First-principles data

At the r²SCAN level, RhO2H [Pnnm] shows a calculated electronic band gap of 1.42 eV.

According to the learned potential PET-OMATPES, at its own relaxed structure and not DFT's, GdBa2Li2Sb3 [C2/c] has a MLIP equilibrium volume V0 of 31.24 Å^3/atom, an energy of formation from structural optimisation using only a machine-learning force field of -1.127 eV atom⁻¹ and a MLIP E_hull (MLIP-relaxed structure) of 107 meV per atom.

At the r²SCAN level, Ba3SrCuO5 [Cmcm] shows a ΔEf of -2.42 eV atom⁻¹.

At the r²SCAN level, Sc2Ir3Si5 [Ibam] shows a ΔEf of -0.93 eV atom⁻¹.